Calculated properties

r²SCAN+rVV10 gives C16H40CuN14 (space group No. 87) a volume of 8.7 Å³ per atom.
r²SCAN predicts that Cu2Au8Al3 (space group No. 65) has a mean Bader charge (Cu) of 0.31 e, a mean Bader charge (Au) of -0.84 e and a mean Bader charge (Al) of 2.04 e.